Simulation summary

Q: What does DFT (PBEsol) give for Cu2 S2 Se2 Sn1 Zn1 (Fmm2, No. 42)?
A: The volume is 21.0 Å³ per atom.

Task: estimate the r2SCAN meta-GGA result for Sn2Se3S (Fmm2).
Answer: volume 25.1 Å³ per atom

Task: estimate the HSE06 hybrid DFT result for Ni5SiAs (P4/mmm) (-1% uniaxial strain along [001]).
Answer: volume 11.5 Å³ per atom

Task: estimate the PET-MAD-S 1.6 (machine-learned potential) result for Al1 As3 Ga3 N1 (Pm, No. 6).
Answer: volume 19.3 Å³ per atom

Task: estimate the DFT (PBEsol) result for Co1 Cu1 Ti2 (Imm2, No. 44).
Answer: volume 13.3 Å³ per atom

Q: What does BEEF-vdW give for ordered Zn0.25Hg0.75Te (R3m, No. 160)?
A: The volume is 36.2 Å³ per atom.

Q: What does DFT (PBEsol) give for Sm6ZnCu2Al3 (Cmmm)?
A: The volume is 23.5 Å³ per atom.

Task: estimate the DFT-LDA result for LaRh2Pt3 (Cmmm).
Answer: volume 17.4 Å³ per atom